DFT results

Calculations on Ba5B3CN5 (I4mm) with r²SCAN yield a volume of 20 Å³ per atom.
With r²SCAN, we obtain for NpOTe (P4/nmm) a volume of 23 Å³ per atom.
With r2SCAN, we obtain for ZnTe with P impurities at 10^17.9 cm⁻³, grown at 700 °C under conditions corresponding to 0.3 on a scale from anion-poor (0) to anion-rich (1) a log10 of the holes per cm³ of 17.79, an acceptor level of 0.0447 eV and a supersaturation of -0.830 eV.
With r²SCAN, we obtain for NiCuAl2 (P4/mmm) a net magnetic moment of 0.0 μB per atom.
Calculations on AcRuGe (I41md) with r²SCAN yield a volume of 24 Å³ per atom.
With r²SCAN, we obtain for the (023) surface plane of Zr3Ni (Cmcm) (treated as non-magnetic) a surface energy of 1.8 J/m².
With GGA-PBE, we obtain for CaScGa2 (Pmmn) a formation energy of -0.5 eV per atom.
Calculations on sulvanite-type copper vanadium selenide with r²SCAN yield a density of 5.32 g/cm³, an energy above competing phases of -126 meV/atom and a cohesive energy of 3.88 eV/atom.
With r2SCAN, with faces that a learned potential relaxed and DFT didn't, we obtain for AgHg (P-3m1) (face: (0 0 1)) a formation energy of a 5 nm particle, from slabs that a learned potential relaxed and DFT didn't of 0.177 eV per atom.
With r²SCAN, we obtain for ScNiGa4H (Cmcm) (treated as non-magnetic) a density of 6.43 g/cm³, a cohesive energy of 3.52 eV/atom and a states at Fermi level of 0.346 per eV per atom.
Calculations on GdZnGa (P-6m2) with r²SCAN yield a largest atomic moment of 7.24 μB, a magnetisation of 1.44 T, a size of the spin polarisation at Fermi level of 1 % and a lead of parallel spins over the best other order of 36 meV per magnetic atom.
With a learned potential, on a structure that the potential relaxed and DFT didn't, we obtain for SrLaCu2O6 (R32) a volume by a learned potential, on a structure that it relaxed and DFT didn't of 11.13 Å³ per atom, a formation energy by a learned potential, on a structure that it relaxed and DFT didn't of -1.870 eV per atom and an energy above rivals by a learned potential, on a structure that it relaxed and DFT didn't of 98 meV per atom.